Simulation summary

LDA predicts that CdPb3Cu2O6 (P4mm) (on the lattice of CdSn3Cu2O6) (remark: doubtful) has a maximum local spin moment of 0.001 Bohr magnetons.